GaAl$_{6}$BN$_{8}$ [P$\bar{4}$m2, #115], -1% (001) biaxial strain; PBEsol; strain energy: 2.021 meV per atom; mean in-plane stress σ$_{∥}$ (positive = tensile): -3.194 GPa
TiW2MoSi8 [Cmmm]; PBEsol; lowest optical phonon frequency at Γ (imaginary shown as negative): 153.5 cm⁻¹; dimensionless electron–phonon coupling λ$_{el}$-ph: 0.190; electronic MFP λ$_{e}$ (T = 300 K): 12.65 nm
GaAl$_{3}$BAs$_{5}$ [R3m, #160]; r2SCAN+D3(BJ)-ATM; hole conductivity effective mass (directional harmonic mean): 0.188 m_e
W [Pm$\bar{3}$n, #223], +1.5% equibiaxial strain in (001), other strain components zero; AM05; calculated energy band gap: 0.00 eV [observed: unstrained W (β, Pm-3n): band gap = 0 eV (a metal, no gap)]